Computed values

HSE06 gives O on N's site in Si2CN4 in Aea2 (on the 8b site with 1 C neighbours at a mean 1.21 Å) an O–C nearest-neighbour bond length for charge +1 of 1.20 Å, a displacement of O from the lattice site in charge state +1 of 0.05 Å, an O–C nearest-neighbour bond length for charge 0 of 1.32 Å, a displacement of O from the lattice site in charge state 0 of 0.12 Å, an O–C nearest-neighbour bond length for charge -1 of 1.37 Å and a displacement of O from the lattice site in charge state -1 of 0.36 Å.